Simulation summary

GeSe [Cmcm, orthorhombic] was studied in r²SCAN+rVV10, where its energy of formation equals -0.21 eV/atom. Experimentally, GeSe (Pnma) has a formation enthalpy of -50.3 kJ/mol, or -0.261 eV/atom (298.15 K, fluorine combustion calorimetry).